CaMnF6 (R-3) was studied in DFT (r2SCAN), where its compression modulus equals 15 GPa.
Within DFT (r2SCAN), SrErCd4 (P6/mmm) is found to have a mean atomic volume of 27 Å³/atom.